Computed values

- freestanding Hf0.5Zr0.5O2 membrane with (101) faces and 5 cation layers, derived from the tetragonal P42/nmc polymorph, 4 H2O adsorbed on each side of the slab per 45 Å² cell, Hf and Zr on alternating planes, indexed to a 3.6 × 3.6 × 5.2 Å bulk cell: r2SCAN+rVV10 (remark: not checked against measurements; it may have no barrier to the lower form; sensitive to the arrangement of H; only metastable) ⟨d_M–O⟩ for μ_3-O at the higher-E_vac surface 2.08 angstrom, average partial charge (Bader) of O with cation coordination number 3 at the higher-vacuum-level termination -1.29 e, ⟨d_M–O⟩ for μ_4-O at the higher-E_vac surface 2.24 angstrom, average partial charge (Bader) of O with cation coordination number 4 at the higher-vacuum-level termination -1.33 e, average bond length of OH bonded to 1 cation on the surface with the higher vacuum level 2.13 angstrom, average partial charge (Bader) on OH attached to 1 cation on the face where the vacuum level is higher -0.71 e